Formula & System & Theory & Remark & Result \\
\hline
polar orthorhombic (Pca21) HfO$_2$ with Lu on 6.25% of the cation sites and Nb on 6.25% of the cation sites & zero pressure, one Hf$_{28}$Lu$_2$Nb$_2$O$_{64}$ SQS & r²SCAN+rVV10 & - & V per cation 33.19 Å^3; d$_{polar}$, anion average, referenced to fluorite sites 0.287 Å \\
polar orthorhombic (Pca21) HfO2 with Gd on 3.12% of the cation sites, Sc on 3.12% of the cation sites and compensating vacancies on 1.56% of the O sites & stress-free, one quasi-random Hf30GdScO63 cell & r²SCAN+rVV10 & - & V per cation 33.38 Å^3; d$_{polar}$, anion average, referenced to fluorite sites 0.273 Å \\
wurtzite Al$_{0.67}$Sc$_{0.33}$N alloyed with La at 16.7% of the cation sites & (0001) film, -1% biaxial strain, one Al$_{24}$Sc$_{16}$La$_8$N$_{48}$ SQS, lowest-barrier unconstrained switching path found, 48 f.u. & r²SCAN+rVV10 & - & volume per cation site (TS) 26.18 Å^3; saddle-point c/a ratio 1.562; computed VBM–CBM gap (at the transition state) 2.59 eV \\
polar o-phase of HfO$_2$ (Pca2₁) & (111) film, 0% biaxial strain, homogeneous switching with exchange of the polar and spacer layers & r²SCAN+rVV10 & another path to the same state is lower & volume per cation site (TS) 34.81 Å^3; computed VBM–CBM gap (at the transition state) 5.39 eV \\
polar o-phase of Hf$_{0.5}$Zr$_{0.5}$O$_2$ (Pca2₁) & biaxially strained (+1%) (001) film, single Hf$_{16}$Zr$_{16}$O$_{64}$ SQS, coherent polarization reversal by exchange of the polar and nonpolar spacer layers & r²SCAN+rVV10 & - & volume per cation site (TS) 34.07 Å^3; computed VBM–CBM gap (at the transition state) 4.87 eV \\
polar orthorhombic (Pca21) HfO$_2$ with In on 12.5% of the cation sites and Ta on 12.5% of the cation sites & zero pressure, one Hf$_{24}$In$_4$Ta$_4$O$_{64}$ SQS & r²SCAN+rVV10 & - & V per cation 33.07 Å^3; d$_{polar}$, anion average, referenced to fluorite sites 0.283 Å \\
tetragonal HfO$_2$:Al,Ta (P42/nmc, 6.25% Al and 6.25% Ta relative to all cations) & -2% biaxial strain relative to the polar phase's (001) plane, lowest-energy orientation for this phase, one Hf$_{28}$Al$_2$Ta$_2$O$_{64}$ SQS cell & r²SCAN+rVV10 & the tetragonal cell is distorted, and is tetragonal only on average & V per cation 32.74 Å^3; mean biaxial stress (tension positive) -4.5 GPa \\
polar orthorhombic (Pca21) HfO2 with N on 3.12% of the anion sites and compensating vacancies on 1.56% of the O sites & stress-free, Hf32O61N2 cell, uniform polarization reversal with the polar and spacer layers swapping roles & r²SCAN+rVV10 & another path to the same state is lower & volume per cation site (TS) 35.26 Å^3; computed VBM–CBM gap (at the transition state) 3.34 eV \\
wurtzite ZnO alloyed with Mg at 50% of the cation sites & (0001) film, in-plane biaxial strain -2%, a single quasi-random Zn$_{24}$Mg$_{24}$O$_{48}$ configuration & r²SCAN+rVV10 & - & V per cation 22.99 Å^3; c-to-a ratio 1.648; average internal structural parameter u 0.3748; mean biaxial stress (tension positive) -4.4 GPa \\
orthorhombic antipolar polymorph of ZrO$_2$ with Pbca symmetry & in-plane cell vectors of the polar phase's (111) plane scaled by +2% biaxial strain, own orientation of lowest energy & r²SCAN+rVV10 & - & V per cation 34.52 Å^3; mean biaxial stress (tension positive) 8.0 GPa \\
antipolar Pbca phase of HfO$_2$ with Sr substituted on 3.12% of the cation sites and 1.56% of the O sites vacant for charge compensation & +1% biaxial strain relative to the polar phase's (111) plane, lowest-energy orientation for this phase, one Hf$_{31}$SrO$_{63}$ SQS cell & r²SCAN+rVV10 & - & V per cation 33.71 Å^3; mean biaxial stress (tension positive) 4.6 GPa \\
antipolar Pbca phase of Hf$_{0.5}$Zr$_{0.5}$O$_2$ with Sr substituted on 6.25% of the cation sites and 3.12% of the O sites vacant for charge compensation & zero pressure, one Hf$_{15}$Zr$_{15}$Sr$_2$O$_{62}$ SQS & r²SCAN+rVV10 & - & V per cation 33.78 Å^3 \\
AFE Pbca ZrO$_2$ containing substitutional N (6.25% of anion sites) and compensating O vacancies (3.12% of O sites) & Zr$_{32}$O$_{58}$N$_4$ supercell, cell shape and volume relaxed to zero stress & r²SCAN+rVV10 & - & V per cation 33.82 Å^3 \\
polar Pca2₁ phase of HfO$_2$ with 6.25 cat.% Gd and compensating vacancies on 1.56% of O sites & (111) film, in-plane biaxial strain -1%, a single quasi-random Hf$_{30}$Gd$_2$O$_{63}$ configuration & r²SCAN+rVV10 & - & V per cation 33.21 Å^3; d$_{polar}$, anion average, referenced to fluorite sites 0.279 Å; mean biaxial stress (tension positive) -3.8 GPa \\
polar orthorhombic (Pca21) Hf0.5Zr0.5O2 with Lu on 6.25% of the cation sites and Ta on 6.25% of the cation sites & stress-free, one quasi-random Hf14Zr14Lu2Ta2O64 cell & r²SCAN+rVV10 & - & V per cation 33.52 Å^3; d$_{polar}$, anion average, referenced to fluorite sites 0.287 Å \\
tetragonal HfO$_2$:Y,Nb (P42/nmc, 12.5% Y and 12.5% Nb relative to all cations) & zero pressure, one Hf$_{24}$Y$_4$Nb$_4$O$_{64}$ SQS & r²SCAN+rVV10 & - & V per cation 33.51 Å^3 \\